First-principles data

the Σ11 (332)[1-10] symmetric tilt grain boundary in bcc Mo (tension normal to the boundary at 0 K, lateral lattice fixed, 38-site bicrystal, minimum width 4.5 Å, boundary spacing 13 Å, 450 eV cutoff) was studied in DFT (r2SCAN), where its mean lateral stress at the peak normal stress (tension positive) equals 17.7 GPa and its shear traction on the boundary plane at the peak normal stress equals 0.0 GPa.

Within DFT (r2SCAN), a perfect crystal of C11b MoSi2 (pulled normal to (112) at 0 K with the lateral lattice held and no shear, in its smallest cell, which allows no slip) is found to have a mean lateral stress at the peak normal stress (tension positive) of 8.6 GPa.